With r²SCAN on HSE06 geometries, we obtain for La on Hf's site next to a vacancy of O in monoclinic HfO2 (P21/c) (charge 0, spin 1/2, on the O site with 3 Hf at a mean 2.08 Å, about C1 symmetry, nucleus: Hf with 6 O at 2.06 to 2.17 Å, with the most spin) (remark: hardly checked against measurements for such a metal; the orbital term is left out, and may be large; the isotropic part lacks core polarization) a ¹⁷⁷Hf Fermi contact hyperfine interaction of 164 MHz and a ¹⁷⁷Hf dipolar HFC A_dip (A∥ = A_iso + 2A_dip) of 11.9 MHz.